At the DFT-HSE06 level, K2Li2ThS4 (C2/m) shows a calculated smallest direct band-gap energy E_g,dir of 3.49 eV, a calculated band gap with SOC of 3.50 eV and a calculated min. direct gap (incl. SOC) of 3.50 eV.
According to DFT-r2SCAN, monoclinic RbGdW₂O₈ (C2/c, monoclinic) has a calculated smallest direct band-gap energy E_g,dir of 4.12 eV and a calculated band gap with SOC of 4.09 eV.
At the DFT-HSE06 level, tetragonal CdCrPa₂O₈ (I4̄, tetragonal) shows a calculated smallest direct band-gap energy E_g,dir of 3.48 eV and a calculated band gap with SOC of 3.31 eV.
According to DFT-HSE06, monoclinic ZnPtCl₆ (C2, monoclinic) has a calculated smallest direct band-gap energy E_g,dir of 3.35 eV, a calculated band gap with SOC of 3.20 eV and a calculated min. direct gap (incl. SOC) of 3.37 eV.
According to DFT-HSE06, monoclinic V₅O₁₂ (C2, monoclinic) has a calculated smallest direct band-gap energy E_g,dir of 2.76 eV.
At the DFT-HSE06 level, monoclinic Tl₂UPu₂S₆ (C2/m, monoclinic) shows a calculated smallest direct band-gap energy E_g,dir of 2.06 eV.
According to DFT-HSE06, monoclinic NaCuCrCl₆ (C2, monoclinic) has a calculated smallest direct band-gap energy E_g,dir of 2.70 eV.
At the r2SCAN+rVV10 level, triclinic C₅H₆N₂O₅ (P1̄, triclinic) shows a calculated smallest direct band-gap energy E_g,dir of 2.87 eV.
At the r2SCAN+U level, triclinic Ra₂NpAmO₆ (P1̄, triclinic) shows a calculated smallest direct band-gap energy E_g,dir of 0.59 eV and a calculated band gap with SOC of 0.30 eV.
According to DFT-HSE06, tetragonal Rb₄InBr₅ (I4, tetragonal) has a calculated smallest direct band-gap energy E_g,dir of 3.92 eV and a calculated band gap with SOC of 3.85 eV.
According to r2SCAN+rVV10, trigonal BiCl₃ (bismuth chloride) (P3̄1m, trigonal) has a calculated smallest direct band-gap energy E_g,dir of 3.39 eV and a calculated band gap with SOC of 2.50 eV.
According to DFT-HSE06, Na2ZrGeTe4 (P2/m) has a calculated smallest direct band-gap energy E_g,dir of 0.71 eV, a calculated band gap with SOC of 0.46 eV and a calculated min. direct gap (incl. SOC) of 0.62 eV.
At the DFT-HSE06 level, orthorhombic CrOsO₄ (Cmmm, orthorhombic) shows a calculated smallest direct band-gap energy E_g,dir of 0.76 eV.
At the DFT-HSE06 level, KCd2P3O10 (P21/m) shows a calculated smallest direct band-gap energy E_g,dir of 5.47 eV and a calculated band gap with SOC of 5.47 eV.
At the r2SCAN+rVV10 level, Mg3In2S6 (R3) shows a calculated smallest direct band-gap energy E_g,dir of 2.06 eV.
At the DFT-HSE06 level, monoclinic BiKrF₇ (P2₁/c, monoclinic) shows a calculated smallest direct band-gap energy E_g,dir of 4.74 eV, a calculated band gap with SOC of 4.72 eV and a calculated min. direct gap (incl. SOC) of 4.72 eV.